With r2SCAN meta-GGA, we obtain for AgCa2GaTe4 (I-42m) (remark: without LO-TO splitting) a top zone-centre optical mode of 208 cm^-1.